Calculated properties

Task: estimate the LAK on r²SCAN geometries result for Ce-substituted beta-Ga₂O₃ (C2/m, Ga-site fraction 1.67%, dopant concentration 6.3×10²⁰ cm⁻³) (neutral dopant in a periodic supercell, site coordinated by 6 O, undoped r2SCAN lattice parameters, without SOC) (remark: not checked against measurements; dopant states pin the Fermi level, so the carrier count is an estimate).
Answer: mean energy of the lowest majority-spin Ce f level in the conduction band (above the valence band edge) 3.66 eV, bottom of the lowest majority-spin Ce f level in the conduction band (above the valence band edge) 3.66 eV, top of the lowest majority-spin Ce f level in the conduction band (above the valence band edge) 3.66 eV, filling of the lowest majority-spin Ce f level in the conduction band 83 % and share on Ce of the lowest majority-spin Ce f level in the conduction band 98 %

Task: estimate the LAK on r²SCAN geometries result for Zn2SnO4 (P4122) with Ce on 3.12% of the Zn sites (7.7×10²⁰ cm⁻³) (periodic array of neutral dopants, site beside 4 O, at the undoped r2SCAN lattice, no spin-orbit coupling) (remark: not checked against measurements; the relaxation didn't fully converge).
Answer: mean energy of the lowest majority-spin Ce f level in the conduction band (above the valence band edge) 2.94 eV, bottom of the lowest majority-spin Ce f level in the conduction band (above the valence band edge) 2.94 eV, top of the lowest majority-spin Ce f level in the conduction band (above the valence band edge) 2.94 eV, filling of the lowest majority-spin Ce f level in the conduction band 100 % and share on Ce of the lowest majority-spin Ce f level in the conduction band 98 %